DFT results

Mg2TeS (I-42d, #122) was studied in HSE06, where its ion-clamped dielectric constant equals 4.47, its refraction index equals 2.12, its birefringence magnitude equals 0.006, its normal-incidence reflectance below the band gap equals 0.128 and its electronic polarizability αe equals 14.0 Å³ per formula unit.